Calculated properties

Formula, Space group, System, Functional, Remark, Lattice thermal conductivity along the a axis within a single 100 nm grain [W/(m·K)], κ_L ∥ b (within one 100 nm grain) [W/(m·K)], κ_L ∥ c (within one 100 nm grain) [W/(m·K)]
BiInS, C2/m, at 300 K, r2SCAN+rVV10, -, 0.72, 4.3, 1.2
orthorhombic CuPSe, "Pnma, #62", evaluated at temperature T = 300 K, r2SCAN, "metallic, and in good metals electrons carry most of the heat; the lattice part leaves out scattering by electrons, so may be too high", 3.6, 4.8, 3.5
LaGeBO5 stillwellite, "P31, #144", evaluated at temperature T = 600 K, r2SCAN, -, 1.4, 1.4, 2.9
tetragonal Ba2MnO3F, "P4/nmm, #129", evaluated at temperature T = 300 K, r2SCAN+U, -, 3.4, 3.4, 1.2
orthorhombic Sr2ZnP2, "Ibam, #72", evaluated at temperature T = 300 K, r2SCAN+rVV10, -, 2.0, 1.5, 2.2
monoclinic Pr3Si2O7Cl3, "P21, #4", evaluated at temperature T = 300 K, r2SCAN, -, 1.3, 0.99, 1.2
BaNi(SeO4)2, R-3, at 300 K, r2SCAN+U, -, 2.5, 2.5, 1.5
monoclinic LiNdP4O12, "C2/c, #15", evaluated at temperature T = 600 K, r2SCAN, -, 1.6, 1.7, 1.4
LiInGeO4, Pnma, at 300 K, r2SCAN, -, 1.9, 2.9, 2.4
orthorhombic BaZnMnSe3, "Cmcm, #63", evaluated at temperature T = 300 K, r2SCAN+rVV10, -, 1.5, 0.79, 0.75
Cu2ZnO4, I41/a, at 300 K, r2SCAN, -, 5.1, 5.1, 6.6
rhombohedral K4BeP2, "R-3m, #166", evaluated at temperature T = 300 K, r2SCAN+rVV10, -, 1.4, 1.4, 1.2
triclinic BaFe(SeO4)2, "P-1, #2", evaluated at temperature T = 300 K, r2SCAN+U, -, 1.9, 1.9, 1.4
trigonal MgCO3, "P321, #150", evaluated at temperature T = 600 K, r2SCAN, -, 4.7, 4.7, 3.6
orthorhombic Ba2SrBi2, "Cmc21, #36", evaluated at temperature T = 600 K, r2SCAN+rVV10, -, 0.35, 0.26, 0.28
SD-Li2PO2N, -, evaluated at temperature T = 300 K, r2SCAN, -, 8.8, 11, 15
rhombohedral Ba3InRhO6, "R-3c, #167", evaluated at temperature T = 600 K, r2SCAN, -, 1.9, 1.9, 3.5
monoclinic Cu2SiS3, "Cc, #9", evaluated at temperature T = 300 K, r2SCAN, -, 2.1, 1.9, 2.1
monoclinic Ga2S3, "Cc, #9", evaluated at temperature T = 300 K, r2SCAN, -, 4.9, 3.8, 5.2
icosahedral boron arsenide (B6As), -, evaluated at temperature T = 600 K, r2SCAN, -, 20, 20, 20
tetragonal GaSbO4, "I41md, #109", evaluated at temperature T = 600 K, r2SCAN, -, 7.5, 7.5, 9.0
AgCuHgGeSe4, I-4, at 300 K, r2SCAN+rVV10, -, 0.55, 0.55, 0.45
monoclinic CsVF4, "P2/c, #13", evaluated at temperature T = 300 K, r2SCAN+U, -, 1.7, 0.66, 1.8
monoclinic Y2OS2, "P21/c, #14", evaluated at temperature T = 300 K, r2SCAN, -, 2.5, 3.2, 2.7